DFT results

In4P4SZn in R3m, XPS S 2p3/2 signal by HSE06 hybrid DFT → VBM-referenced binding energy (BE) 161.26 eV
AlBr6Ir in C2 by r2SCAN+rVV10 → mass-specific isochoric heat capacity at 298 K 0.270 J/g·K
ordered Cd0.5Zn0.5S in Cm, 300 K by r2SCAN meta-GGA → median free path ℓ of the phonons that carry heat 140 nm, median speed of heat-carrying phonons 2.2 km s⁻¹, median relaxation time of heat-carrying phonons 58 ps
AlO6ScTe in P-31c by r2SCAN meta-GGA → vibrational free energy at 50 K 81 meV atom⁻¹, vibrational free energy at 100 K 80 meV atom⁻¹, vibrational free energy at 200 K 75 meV atom⁻¹, vibrational free energy at 298 K 64 meV atom⁻¹, vibrational free energy at 600 K -4 meV atom⁻¹, vibrational free energy at 1000 K -148 meV atom⁻¹